First-principles data

Compound & Case & Method & Remark & Result \\
\hline
low-density amorphous structure of InGaZnO$_4$ at 4.75 grams per cubic centimetre & Ga atom (neighbours O at 1.84, 1.87 and 1.92 Å; H at 1.60 Å; nearest metal Ga at 3.07 Å; 1.6 Å from the defect) at interstitial H (charge -1; as H on metal; nearest metals Ga at 1.6 Å, Zn at 2.1 Å, Ga at 3.2 Å, Zn at 3.4 Å and In at 3.7 Å) & HSE06 on r²SCAN geometries & such values missed their lab check; a learned potential made the glass; usually not the lowest form at this charge & quadrupole coupling C_Q of ⁷¹Ga 15.1 MHz; field-gradient asymmetry η 0.74 \\
Ga$_2$O$_3$ in the amorphous phase & Ga atom (neighbours O at 1.81, 1.85, 1.88 and 1.89 Å; nearest metal Ga at 3.00 Å; 2.45 Å from the defect) at an O vacancy (charge +2; the missing O was bonded to 2 Ga; nearest metals Ga at 2.4 Å, Ga at 2.7 Å, Ga at 3.0 Å, Ga at 3.3 Å and Ga at 3.5 Å) & LAK on r²SCAN geometries & such values missed their lab check; a learned potential made the glass & quadrupole coupling C_Q of ⁷¹Ga -20.8 MHz; field-gradient asymmetry η 0.46 \\
non-crystalline In–Ga–Zn oxide with [In]:[Ga]:[Zn] = 2:1:1 & Ga atom (with a share of the trapped electrons; neighbours O at 1.84, 1.98 and 2.01 Å; nearest metal Zn at 2.45 Å; 1.68 Å from the defect) at an O vacancy (charge 0; the missing O was bonded to 1 In, 1 Ga and 1 Zn; nearest metals Zn at 1.5 Å, Ga at 1.7 Å, In at 2.1 Å, Ga at 2.9 Å and Zn at 3.5 Å) & HSE06 on r²SCAN geometries & such values missed their lab check; a learned potential made the glass & quadrupole coupling C_Q of ⁷¹Ga -27.3 MHz; field-gradient asymmetry η 0.48 \\
non-crystalline In–Ga–Zn oxide with [In]:[Ga]:[Zn] = 1:3:6 & Ga atom (bonded to 4 O at 1.79 to 1.93 Å), sample 2, generated by quenching, no defect introduced & r²SCAN with semicore states & such values missed their lab check; a learned potential made the glass; the sign means little, as η is near 1 & quadrupole coupling C_Q of ⁷¹Ga 27.7 MHz \\
non-crystalline In–Ga–Zn oxide with [In]:[Ga]:[Zn] = 1:1:2 & Ga atom (bonded to 4 O; 3.83 Å from the defect) at an O vacancy (charge 0; the missing O was bonded to 1 Ga and 3 Zn; nearest metals Ga at 1.4 Å, Zn at 1.7 Å, Zn at 2.0 Å, Zn at 2.2 Å and In at 2.9 Å) & HSE06 on r²SCAN geometries & such values missed their lab check; a learned potential made the glass & quadrupole coupling C_Q of ⁷¹Ga -14.3 MHz \\
non-crystalline In–Ga–Zn oxide with [In]:[Ga]:[Zn] = 1:2:1 & Ga atom (bonded to 4 O; 3.78 Å from the defect) at interstitial H (charge +1; as a hydroxyl; nearest metals Ga at 2.3 Å, Zn at 2.4 Å, Ga at 2.5 Å, Zn at 2.7 Å and Ga at 2.9 Å) & LAK on r²SCAN geometries & such values missed their lab check; a learned potential made the glass & quadrupole coupling C_Q of ⁷¹Ga 17.8 MHz \\
non-crystalline In–Ga–Zn oxide with [In]:[Ga]:[Zn] = 3:1:1 & Ga atom (bonded to 4 O; 2.91 Å from the defect) at an O vacancy holding two H (charge 0; as two H on metals; the missing O was bonded to 2 In and 2 Zn; nearest metals Zn at 1.9 Å, In at 2.2 Å, Zn at 2.5 Å, In at 2.5 Å and Zn at 3.0 Å) & HSE06 on r²SCAN geometries & such values missed their lab check; a learned potential made the glass & quadrupole coupling C_Q of ⁷¹Ga -21.5 MHz \\
non-crystalline In–Ga–Zn oxide with [In]:[Ga]:[Zn] = 2:2:1 & Ga atom (bonded to 4 O; 3.26 Å from the defect) at interstitial H (charge +1; as a hydroxyl; nearest metals Ga at 2.3 Å, Ga at 2.5 Å, Ga at 2.5 Å, In at 2.6 Å and Zn at 3.0 Å) & HSE06 on r²SCAN geometries & such values missed their lab check; a learned potential made the glass & quadrupole coupling C_Q of ⁷¹Ga 26.8 MHz \\
amorphous In-Ga-Zn oxide (In:Ga:Zn = 3:1:2) & Ga atom (bonded to 4 O and 1 H; to 4 O without the defect; 1.88 Å from the defect) at interstitial H (charge -1; as H on metal; nearest metals In at 1.7 Å, Ga at 1.9 Å, Zn at 2.9 Å, Ga at 3.0 Å and Ga at 3.2 Å) & DFT (r2SCAN) & such values missed their lab check; a learned potential made the glass; usually not the lowest form at this charge & quadrupole coupling C_Q of ⁷¹Ga 21.6 MHz; field-gradient asymmetry η 0.75 \\
a-GaZnO (Ga:Zn = 5:1) & Ga atom (bonded to 4 O; 3.63 Å from the defect) at an O vacancy holding two H (charge 0; as two H on metals; the missing O was bonded to 2 Ga and 2 Zn; nearest metals Zn at 1.8 Å, Ga at 2.0 Å, Ga at 2.1 Å, Zn at 2.3 Å and Ga at 3.3 Å) & LAK on r²SCAN geometries & such values missed their lab check; a learned potential made the glass; the sign means little, as η is near 1 & quadrupole coupling C_Q of ⁷¹Ga -12.0 MHz \\
a-InGaO (In:Ga = 1:5) & Ga atom (bonded to 4 O; to 5 O without the defect; 3.12 Å from the defect) at interstitial H (charge -1; as a hydroxyl; nearest metals Ga at 2.5 Å, In at 2.6 Å, Ga at 2.7 Å, Ga at 3.0 Å and Ga at 3.1 Å) & LAK on r²SCAN geometries & such values missed their lab check; a learned potential made the glass; metals trap two of the electrons, and in HSE06 such forms are almost never as stable as charge +1; the sign means little, as η is near 1 & quadrupole coupling C_Q of ⁷¹Ga -25.4 MHz \\
non-crystalline In–Ga–Zn oxide with [In]:[Ga]:[Zn] = 1:1:4 & Ga atom (bonded to 5 O; 2.50 Å from the defect) at interstitial H (charge +1; as a hydroxyl; nearest metals Zn at 2.4 Å, Ga at 2.5 Å, Zn at 2.7 Å, Zn at 2.7 Å and Zn at 2.7 Å) & DFT (r2SCAN) & such values missed their lab check; a learned potential made the glass; includes a lasting rearrangement of the glass & quadrupole coupling C_Q of ⁷¹Ga 14.9 MHz; field-gradient asymmetry η 0.51 \\
amorphous In-Ga-Zn oxide (In:Ga:Zn = 1:3:2) & Ga atom (bonded to 5 O; 2.55 Å from the defect) at interstitial H (charge -1; as a hydroxyl; nearest metals Zn at 2.4 Å, Zn at 2.5 Å, Ga at 2.5 Å, Zn at 2.8 Å and In at 3.1 Å) & LAK on r²SCAN geometries & such values missed their lab check; a learned potential made the glass; metals trap two of the electrons, and in HSE06 such forms are almost never as stable as charge +1; includes a lasting rearrangement of the glass & quadrupole coupling C_Q of ⁷¹Ga 14.4 MHz \\
amorphous In-Ga oxide (In:Ga = 3:1) & Ga atom (bonded to 5 O; 3.78 Å from the defect) at interstitial H (charge +1; as a hydroxyl; nearest metals In at 2.5 Å, In at 2.7 Å, In at 2.7 Å, In at 2.9 Å and In at 3.0 Å) & LAK on r²SCAN geometries & such values missed their lab check; a learned potential made the glass; includes a lasting rearrangement of the glass & quadrupole coupling C_Q of ⁷¹Ga 8.7 MHz \\
non-crystalline In–Ga–Zn oxide with [In]:[Ga]:[Zn] = 4:1:1 & Ga atom (bonded to 4 O; 3.91 Å from the defect) at interstitial H (charge -1; as a hydroxyl; nearest metals In at 2.4 Å, In at 2.4 Å, In at 2.5 Å, In at 2.9 Å and Ga at 3.0 Å) & LAK on r²SCAN geometries & such values missed their lab check; a learned potential made the glass; metals trap two of the electrons, and in HSE06 such forms are almost never as stable as charge +1; includes a lasting rearrangement of the glass & quadrupole coupling C_Q of ⁷¹Ga 17.4 MHz \\
a-InGaO (In:Ga = 1:1) & Ga atom (bonded to 4 O; 3.05 Å from the defect) at an O vacancy (charge +2; the missing O was bonded to 2 In and 1 Ga; nearest metals In at 2.1 Å, In at 2.7 Å, Ga at 3.0 Å, Ga at 3.1 Å and Ga at 3.2 Å) & DFT (r2SCAN) & such values missed their lab check; a learned potential made the glass; includes a lasting rearrangement of the glass & quadrupole coupling C_Q of ⁷¹Ga -14.9 MHz; field-gradient asymmetry η 0.38 \\